{"compound": "NbCl5", "space_group": "P63/mmc", "method": "MS0", "remark": "doubtful", "hole effective mass (harmonic mean over directions) [m₀]": 5.345}
{"compound": "Ge2H2Cl4", "space_group": "P21/c", "method": "r2SCAN+rVV10", "remark": "doubtful", "hole effective mass (harmonic mean over directions) [m₀]": 2.375}
{"compound": "CSe2", "space_group": "P42/mnm", "system": "at 4 GPa", "method": "GLLB-SC", "remark": "doubtful", "hole effective mass (harmonic mean over directions) [m₀]": 0.538}
{"compound": "delafossite AgAlO2", "space_group": "R-3m", "system": "+1.5% uniaxial strain along [11-20], other dimensions held", "method": "HLE16", "remark": "doubtful", "hole effective mass (harmonic mean over directions) [m₀]": 1.865}
{"compound": "C3H12AlN", "space_group": "R3m", "method": "LDA", "remark": "doubtful", "hole effective mass (harmonic mean over directions) [m₀]": 2.902}
{"compound": "3R-Lu2CCl2", "system": "+2% uniaxial strain along [1-100], other dimensions held", "method": "TASK", "remark": "doubtful", "hole effective mass (harmonic mean over directions) [m₀]": 1.106}
{"compound": "CO2", "space_group": "P42/mnm", "method": "MS2", "remark": "doubtful", "hole effective mass (harmonic mean over directions) [m₀]": 3.083}
{"compound": "SnPt2Se6", "space_group": "C2/m", "system": "+1% uniaxial strain along [010], other dimensions held", "method": "r2SCAN+D3(BJ)", "remark": "doubtful: a control may not isolate what it is meant to, or may not be quite as described", "hole effective mass (harmonic mean over directions) [m₀]": 0.479}
{"compound": "ScGaInBN4", "space_group": "Pm", "method": "r2SCAN", "remark": "doubtful", "hole effective mass (harmonic mean over directions) [m₀]": 0.740}
{"compound": "Mg4Zn3CdSe8", "space_group": "C2", "system": "+1.5% uniaxial strain along [001]", "method": "PBEsol", "hole effective mass (harmonic mean over directions) [m₀]": 0.365, "strain-induced change in total energy [meV/atom]": 0.845, "σ_uniaxial (tensile > 0) [GPa]": 0.750}
{"compound": "Pb4SnS4Te", "space_group": "I4mm", "system": "-0.5% uniaxial strain along [100]", "method": "r2SCAN", "remark": "doubtful", "hole effective mass (harmonic mean over directions) [m₀]": 0.340}
{"compound": "Rb2PbSb2", "space_group": "Ibam", "method": "BEEF-vdW", "remark": "doubtful: the gap is so narrow that the bands may be inverted", "hole effective mass (harmonic mean over directions) [m₀]": 1.007}